DFT results

HSE06 hybrid DFT predicts that HfZrCu₃ (space group Cmcm) (remark: doubtful: it includes the strain energy of another functional's geometry) has a formation energy of -0.1 eV/atom.